With r2SCANh, we obtain for Mg16SiC7 (space group Fm-3m) a magnetic moment per atom of 0.00 μB/atom.

Calculations on RbSbSe2 (space group C2/c) with r2SCAN+rVV10 yield a magnetic moment per atom of 0.00 μB/atom.

With r2SCANh, we obtain for Ca8Ta11NbO38 (space group P2) a magnetic moment per atom of 0.00 μB/atom.

Calculations on Sr5Al6O14 (space group Cmc21) with hybrid DFT (HSE06) yield a magnetic moment per atom of 0.00 μB/atom.

With DFT (r2SCAN), we obtain for KGdCu2P2 (space group P-3m1) (remark: the magnetic order is undecided) a magnetic moment per atom of 1.17 μB/atom.

With DFT (r2SCAN), we obtain for Sc2TiO5 (space group Cmc21) a magnetic moment per atom of 0.00 μB/atom.

With r2SCANh, we obtain for In7Ga24VN32 (space group P-43m) (remark: the magnetic order is undecided) a magnetic moment per atom of 0.03 μB/atom.

With DFT (r2SCAN), we obtain for BaIn2Te2Se2 (space group Cccm) a magnetic moment per atom of 0.00 μB/atom.

With DFT (r2SCAN), we obtain for Zr5Al6 (space group Cmmm) a magnetic moment per atom of 0.00 μB/atom.

With r2SCAN+U, we obtain for manganese dioxide (MnO2) (space group I4/m) a magnetic moment per atom of 0.00 μB/atom.

With DFT (r2SCAN), we obtain for KZrS2 (space group R-3m) a magnetic moment per atom of 0.00 μB/atom.

With hybrid DFT (HSE06), we obtain for barium digermanate (BaGe2O5) (space group Cmce) a magnetic moment per atom of 0.00 μB/atom.

Calculations on Ca7Ag16HgTe16 (space group C2) with DFT (PBEsol) yield a magnetic moment per atom of 0.00 μB/atom.

With DFT (r2SCAN), we obtain for K3SnO3(NH2) (space group P-1) a magnetic moment per atom of 0.00 μB/atom.

With DFT (r2SCAN), we obtain for Y3PtAg2 (space group P4/mmm) a magnetic moment per atom of 0.00 μB/atom.

Calculations on LaCuTeS (space group P21/c) with r2SCANh yield a magnetic moment per atom of 0.00 μB/atom.

Calculations on Sc4ZrN4 (space group R-3m) with DFT (r2SCAN) yield a magnetic moment per atom of 0.00 μB/atom.

With DFT (r2SCAN), we obtain for BaSeF (space group C2/m) a magnetic moment per atom of 0.00 μB/atom.

With r2SCAN+rVV10, we obtain for LaCu4Zn2 (space group I4/mmm) a magnetic moment per atom of 0.00 μB/atom.

With r2SCAN+U, we obtain for Y4Ti3SnO14 (space group R-3m) a magnetic moment per atom of 0.00 μB/atom.

Calculations on Cd2TeI3 (space group P21/c) with r2SCAN+D4 yield a magnetic moment per atom of 0.00 μB/atom.

With DFT (r2SCAN), we obtain for MoNi5 (space group P-62m) (remark: the magnetic order is undecided) a magnetic moment per atom of 0.12 μB/atom.

With DFT (r2SCAN), we obtain for Ca3Pt2Bi3 (space group Cmcm) a magnetic moment per atom of 0.00 μB/atom.

Calculations on Ni3Mo2O8(SeO3) (space group P-1) with r2SCAN+U (remark: the magnetic order is undecided) yield a magnetic moment per atom of 0.35 μB/atom.

With DFT (r2SCAN), we obtain for K3Cu2Br6 (space group I4/mmm) a magnetic moment per atom of 0.03 μB/atom.

With r2SCANh, we obtain for Ag18ScIn8Al9O36 (space group P-3m1) a magnetic moment per atom of 0.00 μB/atom.

With DFT (r2SCAN), we obtain for Rb2GeSe3 (space group C2/m) a magnetic moment per atom of 0.00 μB/atom.

Calculations on PdZnIn (space group Pnma) with DFT (r2SCAN) yield a magnetic moment per atom of 0.00 μB/atom.

With PBE0, we obtain for ScMoO4 (space group P-1) a magnetic moment per atom of 0.00 μB/atom.

Calculations on CaTmIn6 (space group P4/mmm) with DFT (r2SCAN) (remark: 4f moments left out) yield a magnetic moment per atom of 0.00 μB/atom.

Calculations on AgCd32Be7Te40 (space group I-4) with r2SCAN+rVV10 yield a magnetic moment per atom of 0.00 μB/atom.

Calculations on GdCu5In (space group Pnma) with DFT (r2SCAN) (remark: the magnetic order is undecided) yield a magnetic moment per atom of 1.05 μB/atom.